1. Ni2V2O7 (nickel pyrovanadate) in Fdd2: r²SCAN+U computed minimum vertical gap between the valence and conduction bands 2.68 eV